Simulation summary

formula	system	theory	remark	Gibbs energy change under standard-state conditions at 25 °C [kJ/mol]
aqueous conversion of [Mn(C3H4N2)(H2O)5]²⁺ (octahedral, sextet, ligand bound by 1 ring N, protonated at ring N) to [Mn(C3H4N2)(H2O)6]²⁺ (pentagonal bipyramidal, sextet, ligand bound by 1 ring N, protonated at ring N)	balanced by liquid water; ligand, in any protonation state: imidazole	ωB97M-V/SMD//B3LYP-D4 with 12 explicit outer waters and a learned potential's vibrations	not checked against measurements; unsure by about 10 kJ/mol	35.0
aqueous conversion of [Ni(C3H6NO3)(H2O)4]⁺ (octahedral, triplet, ligand bound by 1 amine N and 1 carboxyl O, protonated at alcohol O) to [Ni(C3H6NO3)(H2O)3]⁺ (octahedral, triplet, ligand bound by 1 alcohol OH, 1 amine N and 1 carboxyl O, protonated at coordinated alcohol O)	balanced by liquid water; ligand, in any protonation state: L-serinate	PBE0-D3(BJ)/SMD//B3LYP-D4 with no outer waters	not checked against measurements	0.2
aqueous conversion of [WO2(C2H5O2)(OH)(H2O)] (distorted octahedral, singlet, ligand bound by 1 alcohol O and 1 alcohol OH, protonated at coordinated alcohol O) to [WO2(C2H5O2)(OH)] (trigonal bipyramidal, singlet, ligand bound by 1 alcohol O and 1 alcohol OH, protonated at coordinated alcohol O)	balanced by liquid water; ligand, in any protonation state: ethylene glycol	r2SCAN-D4/SMD//B3LYP-D4 with no outer waters	not checked against measurements	11.1
aqueous conversion of [Fe(C2H7O7P2)(OH)(H2O)4]⁺ (octahedral, sextet, ligand bound by 1 phosphoryl O, protonated at alcohol O and phosphoryl O ×3) to [Fe(C2H6O7P2)(H2O)4]⁺ (octahedral, sextet, ligand bound by 2 phosphoryl O, protonated at alcohol O and phosphoryl O ×2)	balanced by liquid water; ligand, in any protonation state: 1-hydroxyethane-1,1-diphosphonate	PBE0-D3(BJ)/SMD//B3LYP-D4 with no outer waters	not checked against measurements	-15.0
the aqueous conversion of [Ba(NO3)(H2O)8]⁺ (distorted capped square antiprismatic, singlet, ligand bound by 1 O) to [Ba(NO3)(H2O)7]⁺ (capped square antiprismatic, singlet, ligand bound by 2 O)	balanced by liquid water; ligand, in any protonation state: nitrate	LC-ωPBE-D3(BJ)/SMD//B3LYP-D4 with no outer waters	not checked against measurements	-25.0
the aqueous conversion of [Cu(C2H3O3)(H2O)4]⁺ (octahedral, doublet, ligand bound by 1 alcohol OH and 1 carboxyl O, protonated at coordinated alcohol O) to [Cu(C2H3O3)(H2O)5]⁺ (octahedral, doublet, ligand bound by 1 carboxyl O, protonated at alcohol O)	balanced by liquid water; ligand, in any protonation state: glycolate	r2SCAN-D4/SMD//B3LYP-D4 with no outer waters	not checked against measurements	-0.8
aqueous conversion of [In(C5H7O2)(OH)(H2O)3]⁺ (octahedral, singlet, ligand bound by 2 carbonyl O) to [In(C5H7O2)(OH)(H2O)2]⁺ (trigonal bipyramidal, singlet, ligand bound by 2 carbonyl O)	balanced by liquid water; ligand, in any protonation state: acetylacetonate	r2SCAN-D4/SMD//B3LYP-D4 with no outer waters	not checked against measurements	20.8
aqueous conversion of [In(C10H12N2O8)(H2O)2]⁻ (square antiprismatic, singlet, ligand bound by 2 amine N and 4 carboxyl O) to [In(C10H12N2O8)(H2O)]⁻ (pentagonal bipyramidal, singlet, ligand bound by 2 amine N and 4 carboxyl O)	balanced by liquid water; ligand, in any protonation state: ethylenediaminetetraacetate	ωB97M-V/SMD//B3LYP-D4 with 12 explicit outer waters and a learned potential's vibrations	not checked against measurements; unsure by about 10 kJ/mol	1.0
aqueous conversion of [Zn(NH3)3(H2O)3]²⁺ (distorted octahedral, singlet) to [Zn(NH3)3(H2O)2]²⁺ (trigonal bipyramidal, singlet)	balanced by liquid water	ωB97M-V/SMD//B3LYP-D4 with no outer waters	not checked against measurements	-13.7
aqueous conversion of [As(C2H4NO2)(OH)2] (seesaw, singlet, ligand bound by 1 amine N and 1 carboxyl O) to [AsO(C2H4NO2)] (trigonal pyramidal, singlet, ligand bound by 1 amine N and 1 carboxyl O)	balanced by liquid water; ligand, in any protonation state: glycinate	r2SCAN-D4/SMD//B3LYP-D4 with no outer waters	not checked against measurements	9.9
aqueous conversion of [Co(C2H4NO2)(H2O)4]⁺ (octahedral, quartet, ligand bound by 1 amine N and 1 carboxyl O) to [Co(C2H4NO2)(H2O)5]⁺ (octahedral, quartet, ligand bound by 1 carboxyl O)	balanced by liquid water; ligand, in any protonation state: glycinate	ωB97M-V/SMD//B3LYP-D4 with no outer waters	not checked against measurements	40.9
the aqueous conversion of [SbCl4(H2O)]⁻ (distorted square pyramidal, singlet) to [SbCl4]⁻ (seesaw, singlet)	balanced by liquid water	r2SCAN-D4/SMD//B3LYP-D4 with no outer waters	not checked against measurements	-7.9
aqueous conversion of C10H14N2O8²⁻ (singlet, protonated at amine N ×2) to C10H14N2O8²⁻ (singlet, closed by a hydrogen bond from an acidic OH to another of its oxygens, protonated at amine N and carboxyl O)	ligand, in any protonation state: ethylenediaminetetraacetate	ωB97M-V/SMD//B3LYP-D4 with no outer waters	not checked against measurements	8.8
the aqueous conversion of [Fe(C2O4)(H2O)4] (octahedral, quintet, ligand bound by 2 carboxyl O) to [Fe(C2O4)(H2O)3] (trigonal bipyramidal, quintet, ligand bound by 2 carboxyl O)	balanced by liquid water; ligand, in any protonation state: oxalate	r2SCAN-D4/SMD//B3LYP-D4 with no outer waters	not checked against measurements	13.3
aqueous conversion of [Ti(C2O4)(OH)3(H2O)]⁻ (distorted octahedral, singlet, ligand bound by 2 carboxyl O) to [TiO(C2O4)(OH)(H2O)]⁻ (square pyramidal, singlet, ligand bound by 2 carboxyl O)	balanced by liquid water; ligand, in any protonation state: oxalate	LC-ωPBE-D3(BJ)/SMD//B3LYP-D4 with no outer waters	not checked against measurements	3.4
aqueous conversion of [Ti(C4H5O4)(OH)3(H2O)] (distorted octahedral, singlet, ligand bound by 2 carboxyl O, protonated at carboxyl O) to [Ti(C4H4O4)(OH)2(H2O)] (trigonal bipyramidal, singlet, ligand bound by 2 carboxyl O)	balanced by liquid water; ligand, in any protonation state: succinate	ωB97M-V/SMD//B3LYP-D4 with no outer waters	not checked against measurements	17.0
the aqueous conversion of [Fe(C2H8N2)2(H2O)2]³⁺ (octahedral, doublet, ligand bound by 4 amine N) to [Fe(C2H9N2)2(OH)2(H2O)2]³⁺ (octahedral, sextet, ligand bound by 2 amine N, protonated at amine N ×2)	balanced by liquid water; ligand, in any protonation state: ethylenediamine	r2SCAN-D4/SMD//B3LYP-D4 with no outer waters	not checked against measurements	-22.0
aqueous conversion of [Cu(C2H8N2)(H2O)]⁺ (distorted trigonal planar, singlet, ligand bound by 2 amine N) to [Cu(C2H8N2)(H2O)2]⁺ (tetrahedral, singlet, ligand bound by 2 amine N)	balanced by liquid water; ligand, in any protonation state: ethylenediamine	r2SCAN-D4/SMD//B3LYP-D4 with no outer waters	not checked against measurements	7.3
the aqueous conversion of [B(C3H3O4)(OH)2(H2O)] (tetrahedral, singlet, ligand bound by 1 carboxyl O, protonated at carboxyl O) to [B(C3H2O4)(OH)] (trigonal planar, singlet, ligand bound by 2 carboxyl O)	balanced by liquid water; ligand, in any protonation state: malonate	PBE0-D3(BJ)/SMD//B3LYP-D4 with no outer waters	not checked against measurements	-10.3
aqueous conversion of [Ni(C3H2O4)2(H2O)2]²⁻ (octahedral, triplet, ligand bound by 4 carboxyl O) to [Ni(C3H2O4)2(H2O)3]²⁻ (octahedral, triplet, ligand bound by 3 carboxyl O)	balanced by liquid water; ligand, in any protonation state: malonate	ωB97M-V/SMD//B3LYP-D4 with no outer waters	not checked against measurements	24.0
the aqueous conversion of [TiO(C2H3O2)(OH)3(H2O)]²⁻ (distorted octahedral, singlet, ligand bound by 1 carboxyl O) to [TiO(C2H3O2)(OH)3]²⁻ (square pyramidal, singlet, ligand bound by 1 carboxyl O)	balanced by liquid water; ligand, in any protonation state: acetate	r2SCAN-D4/SMD//B3LYP-D4 with no outer waters	not checked against measurements	-8.9
the aqueous conversion of [MoO2(C6H5O7)(OH)]²⁻ (distorted octahedral, singlet, ligand bound by 1 alcohol O and 2 carboxyl O, protonated at carboxyl O) to [MoO2(C6H5O7)(OH)(H2O)]²⁻ (octahedral, singlet, ligand bound by 1 alcohol O and 1 carboxyl O, protonated at carboxyl O)	balanced by liquid water; ligand, in any protonation state: citrate	ωB97M-V/SMD//B3LYP-D4 with no outer waters	not checked against measurements	35.2
the aqueous conversion of [Cu(C2H8N2)(OH)(H2O)2]⁺ (square pyramidal, doublet, ligand bound by 2 amine N) to [Cu(C2H8N2)(OH)(H2O)]⁺ (square planar, doublet, ligand bound by 2 amine N)	balanced by liquid water; ligand, in any protonation state: ethylenediamine	r2SCAN-D4/SMD//B3LYP-D4 with no outer waters	not checked against measurements	0.9
aqueous conversion of [MoF3(OH)3]²⁻ (octahedral, triplet) to [MoOF3(OH)]²⁻ (trigonal bipyramidal, singlet)	balanced by liquid water	r2SCAN-D4/SMD//B3LYP-D4 with no outer waters	not checked against measurements; a species may have a lower form	72.2